DFT results

1. As-doped γ-InSe (space group R3m), 6.25% As on the Se sublattice, 1.1×10²¹ cm⁻³, bulk vdW solid, neutral dopant array, 3-fold In-coordinated site in the lower half of the layer (z), undoped-host lattice parameters from r2SCAN+rVV10, site point group 3m, SOC off: HSE06 on r2SCAN+rVV10 geometries (remark: not checked against measurements; another form is close in energy, and other methods may prefer it) spectral weight retained by the unfolded band at EF 58 %, As-derived fraction of the band at the Fermi level EF 21 %, projected weight of the undoped band on the atom to be replaced, at the Fermi surface 4.4 %
2. Sb-doped ZnTe (F-43m, 6.25% of Te sites substituted, 1.1×10²¹ cm⁻³), ordered neutral dopants, r2SCAN+rVV10 lattice parameters of the pristine host, spin-orbit coupling neglected: HSE06 on r2SCAN geometries (remark: not checked against measurements) spectral weight retained by the unfolded band at EF 67 %, Sb-derived fraction of the band at the Fermi level EF 20 %, projected weight of the undoped band on the atom to be replaced, at the Fermi surface 5.3 %
3. bulk CdTe (F-43m) in which 3.12% of the tellurium sites are occupied by antimony (impurity density 4.5×10²⁰ cm⁻³), ordered neutral dopants, r2SCAN+rVV10 lattice parameters of the pristine host, spin-orbit coupling neglected: HSE06 on r2SCAN geometries (remark: not checked against measurements) spectral weight retained by the unfolded band at EF 65 %, Sb-derived fraction of the band at the Fermi level EF 19 %, projected weight of the undoped band on the atom to be replaced, at the Fermi surface 2.7 %
4. cubic ZnS (F-43m) with I/(I+S) = 3.12% (8.0×10²⁰ cm⁻³), regularly spaced neutral dopants, constrained to the pristine r2SCAN cell, no SO coupling: TASK on r2SCAN geometries (remark: not checked against measurements) spectral weight retained by the unfolded band at EF 63 %, I-derived fraction of the band at the Fermi level EF 0.2 %, projected weight of the undoped band on the atom to be replaced, at the Fermi surface 1.7 %
5. 2H-MoTe2 (P63/mmc) with V on 3.12% of the Mo sites (4.1×10²⁰ cm⁻³), bulk layered crystal, periodic array of neutral dopants, at the undoped r2SCAN+rVV10 lattice, no spin-orbit coupling: r2SCAN on r2SCAN+rVV10 geometries (remark: not checked against measurements) spectral weight retained by the unfolded band at EF 63 %, V-derived fraction of the band at the Fermi level EF 11 %, projected weight of the undoped band on the atom to be replaced, at the Fermi surface 2.4 %